DFT results

| Formula | Case | Functional | Mean Nb bond length in the bulk-like region of a domain [Å] | Mean K bond length in the bulk-like region of a domain [Å] | d_mean(Nb) at the domain wall [Å] | d_mean(K) at the domain wall [Å] | Average K bond length at the saddle point of domain-wall motion [Å] | Average Nb bond length at the saddle point of domain-wall motion [Å] |
|---|---|---|---|---|---|---|---|---|
| 180° (100) domain wall of tetragonal KNbO3 | equibiaxial strain of -1% transverse to the polar axis | r2SCAN+rVV10 | 2.003 | 2.826 | 2.003 | 2.825 | 2.825 | 1.997 |